First-principles data

- cubic perovskite cesium calcium chloride in Pm-3m: DFT-PBEsol Poisson's ratio νH in the Hill approximation 0.270, aggregate compressional wave velocity VP 3.955 km s⁻¹, polycrystalline transverse sound velocity 2.219 km s⁻¹, θD from the mean sound velocity 234.8 K
- orthorhombic zinc nickel vanadium oxide ZnNi2V2O8 in Cmce: DFT-PBEsol Poisson's ratio νH in the Hill approximation 0.307, aggregate compressional wave velocity VP 6.641 km s⁻¹, polycrystalline transverse sound velocity 3.507 km s⁻¹, θD from the mean sound velocity 532.7 K